HISS predicts that As at the Ga site near the cation-terminated In0.5Ga0.5As(001) interface with Al2O3 on top (0.6 Å into the In0.5Ga0.5As from interface 1, the upper cation-terminated (001) face of In0.5Ga0.5As against Al2O3) (remark: one site in one model; one charge is only metastable; the same calculation in HSE06 missed its lab check) has a (0/-1) charge transition level above the VBM of In0.5Ga0.5As of 1.81 eV, a (0/-2) charge transition level above the VBM of In0.5Ga0.5As of 1.86 eV and a (-1/-2) charge transition level above the VBM of In0.5Ga0.5As of 1.92 eV.